1. WMo3N4 [P-6m2], neutral N vacancy (next to 6 Mo), 32-atom cell, from the pure elements: LAK (remark: doubtful: it includes the strain energy of another functional's geometry) E_form 1.3 eV
2. SiC [P63/mmc], (10-10) slab, 12.4-Å-thick slab: PBE+D3 (remark: doubtful: it includes the strain energy of another functional's geometry) surface energy σ 3.5 J/m2 [measured: SiC (phase not stated): mean surface energy = 2.8 J/m² (ceramic)]
3. romarchite (SnO), two-dimensional (2D) nanosheet, 5 monolayers: DFT (LDA) electron affinity 4.3 eV [measured: SnO (P4/nmm): electron affinity = 3.8 eV (printed film about 4 nm thick, UPS)]
4. SnInAg6 [P4/mmm]: DFT-PBE computed band gap Eg 0.0 eV